Au4Zn2AlSn in R-3m, #166 / r²SCAN / ε_2^inter(3 eV): 6.2 / ε_2^inter(5 eV): 3.8